PbGeSi4 (space group P3m1) | PET-OMAD-S (machine-learned potential) | bulk elastic modulus 66 GPa
Hg4SSe2Te (space group I-42m) | r2SCAN+SOC | computed electronic band gap 0.00 eV
CrRh2 (space group Cmcm) | PBEsol | bulk elastic modulus 296 GPa
MgCd4SeTe4 (space group Imm2) | r2SCAN0 | computed electronic band gap 2.57 eV
TeAsBr (space group P3m1) | HSE06+D3 (remark: without LO-TO splitting) | ω_max(Γ) 244 cm^-1
Mg3Ga (space group Pm-3m) | r2SCAN | crystal density 2.949 g/cc | average nearest-neighbour interatomic distance 3.051 Å | lattice parameter a 4.314 Å | avg. NN distance at the Ga site (12 neighbors) 3.051 Å
ordered Mo0.75W0.25O3 (space group Pm) | PBEsol | computed electronic band gap 1.07 eV
Ca2Au2AsP (space group C2/m) | r2SCAN | cell volume per atom 21.6 A^3/atom